DFT results

We ran PET-MAD-S 1.6 (machine-learned potential) on C3 V4 (Cmmm) and found that its E_f is -0.66 eV/atom.
We ran HSE06+D3 on P2SSe2 (R-3m) and found that its volume is 19.5 Å³/atom.